Q: What does DFT (r2SCAN) give for Th2Co2Tl (Cmmm)?
A: The ρ is 12.07 g/cm³, the energy relative to the most stable decomposition products is -12 meV/atom, the cohesive energy E_c is 4.89 eV/atom and the electronic density of states at the Fermi level N(E_F) is 0.68 per eV per atom.

Q: What does r²SCAN+rVV10 give for chalcopyrite SnCdAs2?
A: The ρ is 5.65 g/cm³, the energy relative to the most stable decomposition products is -52 meV/atom and the cohesive energy E_c is 2.91 eV/atom.
Measurements on it find a density of 5.66 g/cm³ (298 K, pycnometry).

Task: estimate the DFT (r2SCAN) result for ZrSi2 (P6422, No. 181).
Answer: ρ 4.91 g/cm³, energy relative to the most stable decomposition products 169 meV/atom, cohesive energy E_c 5.50 eV/atom and electronic density of states at the Fermi level N(E_F) 0.39 per eV per atom
Experimentally, ZrSi2 (orthorhombic, Cmcm) has a density of 4.88 g/cm³ (theoretical density).

Task: estimate the DFT (r2SCAN) result for Ru8RhAl7O32 (P-1, No. 2).
Answer: ρ 5.65 g/cm³, energy relative to the most stable decomposition products 15 meV/atom, cohesive energy E_c 5.45 eV/atom and electronic density of states at the Fermi level N(E_F) 0.15 per eV per atom

Task: estimate the DFT (LDA) result for Pt13B2 (P-1, No. 2).
Answer: ρ 19.34 g/cm³, energy relative to the most stable decomposition products 68 meV/atom and electronic density of states at the Fermi level N(E_F) 0.58 per eV per atom

Task: estimate the DFT (r2SCAN) result for TaSc4N5 (R-3m, No. 166).
Answer: ρ 6.43 g/cm³, energy relative to the most stable decomposition products 57 meV/atom, cohesive energy E_c 6.81 eV/atom and electronic density of states at the Fermi level N(E_F) 0.17 per eV per atom

Task: estimate the DFT (r2SCAN) result for SnZnMgO4 (Imma, No. 74).
Answer: ρ 5.64 g/cm³, energy relative to the most stable decomposition products -8 meV/atom and cohesive energy E_c 4.68 eV/atom

Q: What does r²SCAN+rVV10 give for GaAsSe (Pbam, No. 55)?
A: The ρ is 5.09 g/cm³, the energy relative to the most stable decomposition products is -1 meV/atom and the cohesive energy E_c is 3.42 eV/atom.

Task: estimate the r²SCAN+U result for V2CoMg2O8 (Cmce, No. 64).
Answer: ρ 3.91 g/cm³ and energy relative to the most stable decomposition products -3 meV/atom

Task: estimate the DFT (r2SCAN) result for As4S4 (C2/c, No. 15).
Answer: ρ 3.25 g/cm³, energy relative to the most stable decomposition products -6 meV/atom and cohesive energy E_c 3.08 eV/atom
Measurements on As4S4 (realgar, P21/c) find a density of 3.48 g/cm³ (mineral specific gravity).

Task: estimate the DFT (r2SCAN) result for CrMo7 (R-3m, No. 166).
Answer: ρ 9.82 g/cm³, energy relative to the most stable decomposition products 63 meV/atom, cohesive energy E_c 5.30 eV/atom and electronic density of states at the Fermi level N(E_F) 0.41 per eV per atom

Task: estimate the DFT (r2SCAN) result for Cs16SF15 (Fm-3m, No. 225).
Answer: ρ 5.05 g/cm³

Task: estimate the DFT (r2SCAN) result for Ni6HfSi4 (P-6m2, No. 187).
Answer: ρ 8.12 g/cm³, energy relative to the most stable decomposition products -3 meV/atom, cohesive energy E_c 5.46 eV/atom and electronic density of states at the Fermi level N(E_F) 0.67 per eV per atom

Task: estimate the DFT (PBEsol) result for C15 YIr2 (Fd-3m).
Answer: ρ 14.95 g/cm³, energy relative to the most stable decomposition products -164 meV/atom and electronic density of states at the Fermi level N(E_F) 0.55 per eV per atom

Q: What does DFT (r2SCAN) give for InYS3 (Pnma, No. 62)?
A: The ρ is 4.73 g/cm³, the energy relative to the most stable decomposition products is 86 meV/atom and the cohesive energy E_c is 4.57 eV/atom.

Q: What does optB88-vdW give for AlGeTe (R-3m, No. 166)?
A: The ρ is 4.35 g/cm³ and the energy relative to the most stable decomposition products is -31 meV/atom.

Q: What does DFT (r2SCAN) give for Mn2Hf (P63/mmc, No. 194)?
A: The ρ is 10.08 g/cm³, the energy relative to the most stable decomposition products is -76 meV/atom, the cohesive energy E_c is 4.46 eV/atom and the electronic density of states at the Fermi level N(E_F) is 0.49 per eV per atom.

Task: estimate the optB86b-vdW result for CdCa2N2 (I4/mmm, No. 139).
Answer: ρ 4.33 g/cm³, energy relative to the most stable decomposition products -5 meV/atom and electronic density of states at the Fermi level N(E_F) 0.07 per eV per atom

Q: What does DFT (r2SCAN) give for Zr6AlN (R-3)?
A: The ρ is 6.10 g/cm³, the energy relative to the most stable decomposition products is 96 meV/atom, the cohesive energy E_c is 5.90 eV/atom and the electronic density of states at the Fermi level N(E_F) is 0.87 per eV per atom.

Q: What does r²SCAN+rVV10 give for Cs2ZrB2O6 (R-3m, No. 166)?
A: The ρ is 4.66 g/cm³, the energy relative to the most stable decomposition products is -9 meV/atom and the cohesive energy E_c is 6.20 eV/atom.

Task: estimate the DFT (r2SCAN) result for Al3GaEr2 (R-3m, No. 166).
Answer: ρ 6.95 g/cm³, energy relative to the most stable decomposition products 17 meV/atom and electronic density of states at the Fermi level N(E_F) 0.53 per eV per atom

Task: estimate the DFT (r2SCAN) result for PtTi3C (Imma, No. 74).
Answer: ρ 8.21 g/cm³, energy relative to the most stable decomposition products -35 meV/atom, cohesive energy E_c 6.41 eV/atom and electronic density of states at the Fermi level N(E_F) 0.33 per eV per atom

Q: What does DFT (r2SCAN) give for Ti2PbBaO6 (Amm2, No. 38)?
A: The ρ is 6.83 g/cm³, the energy relative to the most stable decomposition products is 3 meV/atom and the cohesive energy E_c is 6.10 eV/atom.

Task: estimate the r²SCAN+rVV10 result for alpha-Al2SrO4.
Answer: ρ 3.60 g/cm³, energy relative to the most stable decomposition products -1 meV/atom and cohesive energy E_c 6.33 eV/atom